{"compound": "alpha-Al2O3", "space_group": "R-3c, #167", "system": "Si replacing Al neighboring Cl replacing O (Si_{Al}–Cl_{O}), charge -1, spin 1/2, about C1 symmetry, nucleus: O with 3 Al at 1.82 to 1.88 Å and 1 Si at 2.03 Å, 2.03 Å from the atom with the most spin", "method": "HSE06", "¹⁷O A-tensor eigenvalue of smallest magnitude [MHz]": -32.4, "principal component of A(¹⁷O) with the second-largest magnitude [MHz]": -32.9, "¹⁷O HFC principal value A_ii (greatest in magnitude) [MHz]": -58.1, "A_iso^core(¹⁷O) [MHz]": 5.70}